Calculated properties

Calculations on neutral polonium on the selenium site in Bi2Po2Se in #166 (35 atoms/cell) with HSE06+D3(BJ) yield a calculated largest spacing between adjacent energy levels near the Fermi level of 0.327 eV and a calculated gap between the highest occupied and lowest unoccupied levels of 0.327 eV.
Calculations on an iodine-for-chlorine substitution in AmClO in #129 (1 out of 8) with OFR2 (remark: doubtful) yield an electronic density of states near the Fermi level (within about 0.4 eV) of 1.327 states/eV per atom and a spin polarization near the Fermi level of 100 %.
With DFT-PBEsol, we obtain for a neutral zirconium vacancy defect in AuCo4Zr in #216 (24 atoms/cell) an electronic density of states near the Fermi level (within about 0.4 eV) of 1.281 states/eV per atom, a spin polarization near the Fermi level of -70.94 %, a total spin moment ms of the cell of 22.56 μB and a maximum site-projected spin moment of 1.565 μB.
Calculations on the (100) surface plane of Ag8Pd3 in #12 (slab thickness = 8.6 Å) with PET-OMat-S (machine-learned potential) yield a γ_surf of 1.04 J/m2.
Calculations on the (001) surface plane of GeTiZr in #139 (slab thickness = 22.3 Å) with DFT-r2SCAN yield an electronic density of states near the Fermi level (within about 0.2 eV) of 0.999 states/eV per atom.
With DFT-HSE06, we obtain for a (001) thin film of Ge3Zr (thickness: approx. 10 Å) a calculated bandgap of 0.00 eV.
With DFT-r2SCAN, we obtain for ordered Cd0.2Zn0.8S0.6Te0.4 in #44 a length of lattice vector a of 4.068 Å, a b-axis length of 4.105 Å, a c lattice constant of 28.81 Å, a theoretical density of 5.006 g/cm^3, a mean nearest-neighbour distance of 2.445 Å and a smallest interatomic separation of 2.379 Å.
Calculations on a zirconium-for-tantalum substitution in CCrGaTa in #187 (1 out of 8) with DFT-r2SCAN yield a length of lattice vector a of 3.046 Å, a c lattice constant of 13.11 Å, an avg. dopant–NN distance (3 neighbors) of 2.284 Å and a lattice volume change on a per-atom basis of 1.247 %.